Calculations on V₅Nb (#164) with DFT (PBEsol) yield a softest optical mode frequency at q = 0 (negative if unstable) of 141.1 1/cm.

With SevenNet-0 (machine-learned potential), we obtain for CdAg₂GeS₂Se₂ (#42) a softest optical mode frequency at q = 0 (negative if unstable) of 34.59 1/cm.

Calculations on Cu₁₁Co (#12) with PET-OMat-S (machine-learned potential) yield a softest optical mode frequency at q = 0 (negative if unstable) of 116.4 1/cm.

With PET-OMat-S (machine-learned potential), we obtain for In₂Ni₂Na (#12) a softest optical mode frequency at q = 0 (negative if unstable) of 99.19 1/cm.

With EAM (force field), we obtain for CuNi₂Zr₃ (#123) a softest optical mode frequency at q = 0 (negative if unstable) of 102.4 1/cm.

Calculations on Sc₈AsP₅Te₂ (#71) with SevenNet-l3i5 (machine-learned potential) yield a softest optical mode frequency at q = 0 (negative if unstable) of 76.50 1/cm.

Calculations on IrMnZrGe (#216) with MACE-MPA-0+D3(BJ) (machine-learned potential) yield a softest optical mode frequency at q = 0 (negative if unstable) of 135.4 1/cm.

Calculations on Tl₅Ag (#140) with PET-OMat-S (machine-learned potential) yield a softest optical mode frequency at q = 0 (negative if unstable) of 18.50 1/cm.

With PET-OMAD-S (machine-learned potential), we obtain for Ga₃ZnIr₄Ca₂ (#115) a softest optical mode frequency at q = 0 (negative if unstable) of 50.11 1/cm.

With PET-OMat-S (machine-learned potential), we obtain for La2WO6 (C2/m) a softest optical mode frequency at q = 0 (negative if unstable) of 41.28 1/cm.

With DFT (PBEsol), we obtain for CaSnAs2O8 (C2/m) a softest optical mode frequency at q = 0 (negative if unstable) of 32.55 1/cm, a one-third of the trace of the high-frequency dielectric tensor of 3.448 and a long-wavelength index of refraction (isotropic average) of 1.857.

Calculations on Nb₃TiSi₂Sn₂ (#156) with DFT (PBEsol) yield a softest optical mode frequency at q = 0 (negative if unstable) of 92.17 1/cm.

Calculations on Sn₂MgAs₂ (#166) with HSE06 hybrid DFT yield a softest optical mode frequency at q = 0 (negative if unstable) of 65.32 1/cm.

Calculations on ScGaCu₂O₄ (#164) (fixed Cu₂GaAlO₄ cell) with DFT (PBEsol) yield a softest optical mode frequency at q = 0 (negative if unstable) of 21.30 1/cm, a one-third of the trace of the high-frequency dielectric tensor of 6.544 and a long-wavelength index of refraction (isotropic average) of 2.558.

With DFT (PBEsol), we obtain for CrPtGa (P3m1) (remark: doubtful) a softest optical mode frequency at q = 0 (negative if unstable) of 81.35 1/cm.

Calculations on AgNiZrSi₂ (#119) with SevenNet-0 (machine-learned potential) yield a softest optical mode frequency at q = 0 (negative if unstable) of 98.52 1/cm.